Si2N2O, recoiling N atom, sinoite structure, axes c < b < a, bonded to 3 Si, 200-atom cell at 0 K, kicked along [0.24 -0.08 -1], 35° from pointing at a bonded neighbour, on a line that passes 1.0 Å from the Si atom 1.4 Å ahead, one trajectory after a recoil of 20.6 eV | r²SCAN molecular dynamics | recoil atom displacement after 2.67 fs 0.44 Å | recoil atom displacement after 4.02 fs 0.63 Å | recoil atom displacement after 5.46 fs 0.80 Å | recoil atom displacement after 7.99 fs 1.05 Å | recoil atom displacement after 11.83 fs 1.40 Å | recoil atom displacement after 17.1 fs 1.78 Å
dissociation of adsorbed AlH(CH₃)₂ into Al(CH₃)₂* and H* on Al-terminated RuAl(100) bearing 11.2 CO per nm², slab cell with a surface area of 1.07 nm² | harmonic transition-state theory on RPBE//rev-vdW-DF2 (remark: the layer rearranges into a higher form than its reference, and a lower one may exist; an adsorbed state may be short-lived; the surface itself rearranges) | log10 of the reverse reaction rate per site in s⁻¹ at unit coverages and 300 °C 1.4
the reaction Rh(cod)(Cp)* → Rh(cod)* + (Cp)* on Rh(211) precovered with 7.9 NH per nm², 1.78 nm² cell, cod: 1,5-cyclooctadiene | RPBE//rev-vdW-DF2 | energy of the activated complex relative to the reactant in the gas phase 4.05 eV
α-cristobalite SiO₂(101) with 4.9 Q3 silanols (single Si-OH) per nm², reaction O-SiMe3* + Ti(OiPr)4 → O-Ti(OiPr)3* + SiMe3(OiPr) (inhibitor's displacement; following O-H* + SiMe3(NMe2) → O-SiMe3* + HNMe2; the grafted Si is bonded to one O of the surface), in-plane supercell area 1.63 nm² | rev-vdW-DF2//r²SCAN+rVV10 (remark: not checked against measurements; a higher saddle may lie on the way; a lower path may exist) | transition-state energy relative to the adsorbed state 2.15 eV | TS energy vs. separated reactants 0.80 eV | energy barrier of the reverse surface reaction, from adsorbed products 1.48 eV | energetic span of the reaction path, desorption included (largest rise from any state to a later one) 2.15 eV
stibnite Sb2S3 (space group Pnma), Au on Sb's site, on the 4c site with 6 S neighbours at a mean 2.84 Å | G0W0 from r²SCAN + r²SCAN+rVV10 relaxation energies (remark: spin-orbit coupling matters here, and is left out; less sure for a partly filled d or f shell; not converged with the cell's size; not checked against measurements) | E(0/−2) - E_VBM 0.79 eV
amorphous HfO2 with 6.7 OH per nm², band of the O-H stretch of hydrogen-bonded OH bonded to two Hf (one mode per cell) at the reacting site before the step O-HfCl3* + H2O → O-HfCl2(OH)* + HCl (earlier: HfCl4 binds at O-H and loses Cl as HCl), 1.2 nm² cell | rev-vdW-DF2 (remark: one small patch, and a learned potential made the glass) | average length of the stretching bonds 1.039 Å
hexagonal GaN, Be–Mg defect pair (Be_Ga–Mg_Ga), total magnetic moment 1 μB for q = +1 and 0 μB for q = 0 | DFT (r2SCAN) (remark: one charge is never the lowest (negative U); the spin is unsure; one charge would lose its carrier to a band; this method missed its lab check) | E(+1/0) - E_VBM -0.10 eV | donor ionization energy (+1/0) 2.47 eV
rearranged form of amorphous Si3N4 with NH2 and NH, one impact of a neutral 25 eV Ne atom, incident along the normal, on a line that passes 1.12 Å from N 4.2 Å below the top and 0.41 Å from Si 5.2 Å below the top, slab at 0 K, depths below the host's highest atom, negative above it | r²SCAN molecular dynamics (remark: one trajectory, not a mean; a learned potential made the glass) | instantaneous penetration depth of the projectile at 147.4 fs 0.02 Å
In-Ga-Zn oxide (amorphous, 1:1:4 metal atomic ratio), O atom (neighbours Ga at 1.91 Å (which has 4 O), Ga at 1.98 Å (4 O), Zn at 2.03 Å (4 O), In at 2.29 Å (5 O); 3.05 Å from the defect) at an O vacancy (charge +2; the missing O was bonded to 2 In and 2 Zn; nearest metals Zn at 2.2 Å, Zn at 2.2 Å, Ga at 2.7 Å, In at 2.8 Å and In at 2.9 Å), 1 eV smearing, energy calibration from the experimental ZnO peak position | r²SCAN with a full core hole (remark: such values missed their lab check; a learned potential made the glass) | X-ray absorption onset E_onset at the O K edge (0.25 Mb criterion) 532.49 eV | O K-edge XAS centroid (528–548 eV) 538.62 eV | energy of the 1st of 3 peaks in the oxygen K-edge X-ray absorption spectrum 534.8 eV | hν at the 2nd of 3 O K-edge absorption maxima 539.2 eV | energy of the 3rd of 3 absorption maxima at the oxygen K edge 540.8 eV
the reaction Ta(CH3)3(NH)Cl2* → Ta(CH3)3Cl2* + NH* on N-terminated ε-TaN(10-11) | harmonic transition-state theory on RPBE//rev-vdW-DF2 (remark: no saddle, and the path may rise further) | log10 kf(200 °C) in s⁻¹ -6.2 | log10 kf(300 °C) in s⁻¹ -2.8 | log10 kf(400 °C) in s⁻¹ -0.4 | log10 of the reverse reaction rate per site in s⁻¹ at unit coverages and 300 °C -14.9
the reaction WBr* → W* + Br* on Si-terminated tetragonal WSi2(112) precovered with 14.5 Si per nm², 1.24 nm² cell | r²SCAN+rVV10//rev-vdW-DF2 (remark: the same calculation in rev-vdW-DF2 missed its lab check on clean surfaces' barriers; the barrier may be too high, as the path starts above the reactants' lowest state; the search may have missed a lower arrangement of the layer) | ETS(covered) − ETS(clean), both relative to the gas phase -0.31 eV
surface reaction N₂O_ads → N₂_ads + O_ads on Ir(111) with 2.9 × 10¹⁴ cm⁻² of preadsorbed CH₂CHCH₂, slab cell with a surface area of 1.03 nm² | harmonic transition-state theory on rev-vdW-DF2 (remark: this method missed its lab check on clean surfaces' barriers) | log10 kf(200 °C) in s⁻¹ 12.9 | log10 kf(300 °C) in s⁻¹ 12.9 | log10 kf(400 °C) in s⁻¹ 13.0 | log10 of the reverse reaction rate per site in s⁻¹ at unit coverages and 300 °C -4.2 | log10 of the reactive sticking coefficient at 300 °C, neglecting site blocking by the layer 0.0